Simulation summary

monoclinic PtCu (C2/m, No. 12) | RPA@r²SCAN | ΔH<sub>f</sub>: -0.14 eV/atom
trigonal TiNb<sub>3</sub>CN<sub>3</sub> (P3m1, No. 156) | MACE-MPA-0 (machine-learned potential) | V/N: 10.7 Å³/atom
triclinic Cs<sub>2</sub>AlGaC<sub>4</sub>O<sub>12</sub> (P-1, No. 2) | HSE06 hybrid DFT | unit cell dimension a: 4.765 Å | cell length b: 7.391 Å | lattice constant c: 8.262 Å | density: 3.704 g/cm3 | average nearest-neighbor distance: 1.521 Å
triclinic C<sub>16</sub>H<sub>12</sub>N<sub>8</sub>Se<sub>2</sub> (P-1, No. 2), pressurized to 3 GPa | SCAN0 | calculated smallest valence-to-conduction band gap at the same k-point: 3.604 eV
monoclinic C<sub>7</sub>H<sub>8</sub>N<sub>4</sub>S (P2<sub>1</sub>, No. 4) | rVV10 | ΔH<sub>f</sub>: -0.07 eV/atom
HgPb₃SnTe₅ (No. 160) | r2SCAN meta-GGA (remark: doubtful: it includes the strain energy of another functional's geometry) | ΔH<sub>f</sub>: -0.35 eV/atom
CO<sub>2</sub>-III | RS-DDH | calculated energy gap: 11.61 eV
hexagonal Zr<sub>6</sub>CrAs<sub>2</sub> (P-62m, No. 189), pressurized to 10 GPa | r2SCAN meta-GGA | unit cell dimension a: 7.336 Å | lattice constant c: 3.534 Å | density: 7.553 g/cm3 | average nearest-neighbor distance: 2.696 Å | shortest center-to-vertex distance in the Cr coordination polyhedron: 2.540 Å | distance from chromium to the furthest atom in its first coordination sphere: 2.540 Å
CrB-type MnB, (010)-plane biaxial strain: -1.6% | PBEsol+SOC | near-Fermi-level density of states (DOS, window half-width ≈ 0.2 eV): 0.664 states/eV per atom | largest local magnetic moment (spin contribution): 1.637 μB | maximum absolute m<sub>orb</sub> over all atomic sites: 0.011 μB
monoclinic KAuCdS<sub>2</sub> (P2/c, No. 13), lattice parameters set to KAuCdSe<sub>2</sub> values | DFT (PBEsol) | polycrystalline shear modulus in the Voigt-Reuss-Hill approximation: 6.48 GPa | E<sub>VRH</sub>: 16.70 GPa | Voigt-Reuss-Hill Poisson ratio ν<sub>VRH</sub>: 0.289 | isotropic aggregate V<sub>P</sub>: 2.103 km s⁻¹ | shear sound speed (polycrystalline): 1.146 km s⁻¹
monoclinic Ag<sub>4</sub>SiGeS<sub>6</sub> (Cm, No. 8) | TPSS | harmonic average of the effective mass of holes over crystal directions: 1.005 m_e
tetragonal Ti<sub>7</sub>Ru (I4/mmm, No. 139) | r²SCAN+SOC | V/N: 16.4 Å³/atom